{"formula": "Mg2ZrTiO6", "sg": "R3", "case": "1 + 1 superlattice", "xc": "optB88-vdW", "me* [m0]": 2.28}
{"formula": "Fe-Co-Pd-Pt compound Fe3CoPdPt", "sg": "P2/m, no. 10", "case": "1/1 SL", "xc": "PBEsol", "average DOS within approximately ±0.4 eV of the Fermi level [states/eV per atom]": 0.729, "spin polarization around the Fermi energy [%]": -37.96, "highest spin magnetic moment among all atomic sites [μ_B]": 2.807}
{"formula": "V-Mo-Mn-Fe compound V4Mo2MnFe", "sg": "Pmm2, no. 25", "xc": "SevenNet-0 (machine-learned potential)", "volume [Å³/atom]": 13}
{"formula": "ordered LaTa0.5Nb0.5O4", "sg": "Cm, no. 8", "case": "2/2 SL", "xc": "MACE-MPA-0 (machine-learned potential)", "E_f [eV atom⁻¹]": -3.3}
{"formula": "Ag-Au-In-Bi compound AgAu2InBi2", "sg": "P-4m2, no. 115", "xc": "PBEsol", "reflectance (589 nm) [%]": 69.47, "589 nm refractive index": 1.774, "589 nm extinction coefficient": 3.942, "193 nm extinction coefficient": 1.807}
{"formula": "SrMgPF", "sg": "P4/nmm", "xc": "DD-r2SCANH", "onset energy of strong light absorption (abs. coeff. 10/μm) [eV]": 4.365, "reflectance (589 nm) [%]": 16.34, "589 nm refractive index": 2.357, "589 nm extinction coefficient": 0.000, "193 nm refractive index": 2.145, "193 nm extinction coefficient": 2.362}
{"formula": "Fe2Pd3Au", "sg": "Cmmm", "xc": "EAM (force field)", "B0 [GPa]": 182}
{"formula": "Nb-Ta-Co-Ir compound NbTaCo3Ir", "sg": "R3m, no. 160", "xc": "MACE-MPA-0 (machine-learned potential)", "E_f [eV atom⁻¹]": -0.3}
{"formula": "Nb-Ru-Ti compound NbRu2Ti", "sg": "P4/mmm, no. 123", "xc": "PBEsol", "volume [Å³/atom]": 15}
{"formula": "beta-MoB2", "sg": "R-3m", "xc": "PBEsol", "average DOS within approximately ±0.4 eV of the Fermi level [states/eV per atom]": 0.292}
{"formula": "iron ruthenium nitride (FeRuN4)", "sg": "P2/m, no. 10", "case": "1/1 SL", "xc": "PET-OMat-S (machine-learned potential)", "volume [Å³/atom]": 8}
{"formula": "RhAuIn4", "sg": "P4/mmm", "xc": "HSE06", "E_f [eV atom⁻¹]": -0.4}
{"formula": "Rb6TeSe5", "sg": "P31m, no. 157", "xc": "rMGGAC", "onset energy of strong light absorption (abs. coeff. 10/μm) [eV]": 3.739, "reflectance (589 nm) [%]": 10.23, "589 nm refractive index": 1.941, "589 nm extinction coefficient": 0.014, "193 nm refractive index": 2.325, "193 nm extinction coefficient": 1.060}
{"formula": "PtSeS", "sg": "P3m1", "xc": "RPA@r2SCAN", "E_f [eV atom⁻¹]": -0.4}
{"formula": "Nb-V-Cr-Al compound NbVCrAl", "sg": "Ama2, no. 40", "xc": "PBEsol", "E_f [eV atom⁻¹]": -0.1}
{"formula": "kotulskite (palladium monotelluride)", "xc": "r²SCAN", "average DOS within approximately ±0.4 eV of the Fermi level [states/eV per atom]": 0.513}